First-principles data

Within HSE06@PBE, W3MoSe8 in P-6m2 is found to have a calculated direct band gap of 1.900 eV.

Within PBE, BaAg2GeS4 in I-42m (under biaxial strain of +3% in the (001) plane) (remark: doubtful: the gap is so narrow that the bands may be inverted) is found to have a conduction-band effective mass of 0.19 m_e.

Experimentally, HfO2 (phase not stated) has a static permittivity of 25 (gate dielectric). tetragonal hafnium dioxide was studied in PBEsol (remark: doubtful: two programs disagree under PBEsol), where its static relative permittivity equals 81.7.

Within r2SCAN, Cu6CoO4 in P42/nmc is found to have a largest single-site spin moment (m_max) of 2.590 Bohr magnetons.